PW6B95-D3(BJ)//ωB97X-D3(BJ) gives the O-atom transfer RhH(CO)3(g) + N2O(g) → RhH(O)(CO)3(g) + N2(g) (remark: the same calculation in ωB97M-V missed its lab check on transition metals' reaction enthalpies; a species has a lower, rearranged form) an enthalpy of reaction at 298 K of 21.9 kJ/mol. CCSD(T)//PBE0-D3(BJ) gives the gas-phase reaction IrCl3 + NH3 → IrCl2(NH2) + HCl (remark: not checked against measurements; the program warned about an electronic state) a reaction enthalpy at 298 K of -20.3 kJ/mol. ωB97M-V//ωB97X-D3(BJ) predicts that InCl3 + SiH2I2 → InCl2I + SiH2ClI (gas-phase ligand exchange) (remark: not checked against measurements) has an enthalpy of reaction at 298 K of -44.7 kJ/mol, a reaction Gibbs energy ΔrG at 100 °C and 1 bar of -49.5 kJ/mol, a reaction Gibbs energy ΔrG at 200 °C and 1 bar of -50.8 kJ/mol, a reaction Gibbs energy ΔrG at 300 °C and 1 bar of -52.0 kJ/mol and a reaction Gibbs energy ΔrG at 400 °C and 1 bar of -53.3 kJ/mol. ωB97M-V//ωB97X-D3(BJ) gives the protolytic elimination of HCl from BHCl2 + H2 to form BH2Cl in the gas phase an enthalpy of reaction at 298 K of 77.3 kJ/mol, a reaction Gibbs energy ΔrG at 100 °C and 1 bar of 69.0 kJ/mol, a reaction Gibbs energy ΔrG at 200 °C and 1 bar of 67.1 kJ/mol, a reaction Gibbs energy ΔrG at 300 °C and 1 bar of 65.3 kJ/mol and a reaction Gibbs energy ΔrG at 400 °C and 1 bar of 63.8 kJ/mol. PW6B95-D3(BJ)//ωB97X-D3(BJ) gives the gas-phase protolysis Rh(CH2CHCH2)(CO)2 + CH3C(O)OH → Rh(CH3C(O)O)(CO)2 + CH3CHCH2 (remark: the same calculation in ωB97M-V missed its lab check on transition metals' reaction enthalpies) an enthalpy of reaction at 298 K of -10.3 kJ/mol. PBE0-D3(BJ)//ωB97X-D3(BJ) gives SiH2I2 + SiCl3 → SiH2I + SiCl3I (abstraction, gas phase) an enthalpy of reaction at 298 K of 0.2 kJ/mol. CCSD(T)//ωB97X-D3(BJ) predicts that the gas-phase protolysis ZrF4 + (CH3)3CNH2 → Zr((CH3)3CNH)F3 + HF (remark: the same calculation in ωB97M-V missed its lab check on transition metals' reaction enthalpies) has an enthalpy of reaction at 298 K of 88.7 kJ/mol. PBE0-D3(BJ)//ωB97X-D3(BJ) gives the gas-phase ligand exchange Pt(CH3)3Cp + GeH4 → PtH(CH3)2Cp + GeH3CH3 (remark: not checked against measurements) an enthalpy of reaction at 298 K of -42.7 kJ/mol. PW6B95-D3(BJ)//ωB97X-D3(BJ) predicts that the vapor-phase reaction of the amidinate Rh(Me-amd)(CO)2 with H2O yielding RhH(Me-amd)(OH)(CO)2 (Me-amd: N,N'-dimethylacetamidinate) (remark: the same calculation in ωB97M-V missed its lab check on transition metals' reaction enthalpies; a species has a lower, rearranged form) has an enthalpy of reaction at 298 K of 100.6 kJ/mol. PW6B95-D3(BJ)//ωB97X-D3(BJ) gives the gas-phase protolysis WH2Cp2 + CH3CH2OH → WH(CH3CH2O)Cp2 + H2 (remark: the same calculation in ωB97M-V missed its lab check on transition metals' reaction enthalpies) an enthalpy of reaction at 298 K of 10.2 kJ/mol. ωB97M-V//ωB97X-D3(BJ) gives the gas-phase insertion reaction of SiHCl with SiH2I2 giving SiH2ISiHClI an enthalpy of reaction at 298 K of -184.3 kJ/mol, a reaction Gibbs energy ΔrG at 100 °C and 1 bar of -124.0 kJ/mol, a reaction Gibbs energy ΔrG at 200 °C and 1 bar of -107.1 kJ/mol, a reaction Gibbs energy ΔrG at 300 °C and 1 bar of -90.3 kJ/mol and a reaction Gibbs energy ΔrG at 400 °C and 1 bar of -73.6 kJ/mol. ωB97M-V//ωB97X-D3(BJ) predicts that the formation of Ti(CH3CH(CH3)O)3(SiH3) and CH3CH(CH3)OH from Ti(CH3CH(CH3)O)4 and SiH4 in the gas phase (remark: not checked against measurements) has an enthalpy of reaction at 298 K of 137.2 kJ/mol, a reaction Gibbs energy ΔrG at 100 °C and 1 bar of 118.5 kJ/mol, a reaction Gibbs energy ΔrG at 200 °C and 1 bar of 112.7 kJ/mol, a reaction Gibbs energy ΔrG at 300 °C and 1 bar of 106.7 kJ/mol and a reaction Gibbs energy ΔrG at 400 °C and 1 bar of 100.6 kJ/mol.